Computed values

compound & symmetry & case & functional & remark & highest phonon wavenumber at q = 0 (without LO–TO splitting) [1/cm] \\
\hline
hexagonal tungsten mononitride & P-6m2 & pressurized to 8 GPa & PBE & without LO-TO splitting & 481 \\
tetragonal In$_2$GaP$_3$ & I-4m2 & (001) biaxial strain, ε = -2% & r2SCAN & without LO-TO splitting & 361 \\
CaCu5-type SrCu$_5$ & - & (0001) biaxial strain, ε = -3% & PET-OMAD-S (machine-learned potential) & without LO-TO splitting & 251 \\
orthorhombic TiTaO$_4$ & Pmn2$_1$ & - & PET-OMat-S (machine-learned potential) & without LO-TO splitting & 666 \\
rhombohedral Mg2AsBr & #160 & - & PET-OMat-S+D3(BJ) (machine-learned potential) & without LO-TO splitting & 340 \\
Cu2ZnZrS4 & I-4 & - & PBE & without LO-TO splitting & 354 \\
PbSiGe2 & P-4m2 & - & PBE & without LO-TO splitting & 337 \\
MgIn2S4 & Fd-3m & - & r2SCAN & without LO-TO splitting & 357 \\